DFT results

Crystal; Symmetry; Theory; Result
(110)-oriented K₂HgZn₂GeTe₆ surface; C2/c, No. 15; r2SCAN+rVV10; surface energy per unit area 0.32 J/m2
MgBiSb₂; R-3m, No. 166; r2SCAN+rVV10; enthalpy of formation -0.07 eV atom⁻¹
Ba₃Mg₆Bi₅Sb; P-3m1, No. 164; HSE06; computed bandgap 1.16 eV
CaCu₂O₄; I4₁/a, No. 88; r2SCAN; computed minimum direct energy gap 1.02 eV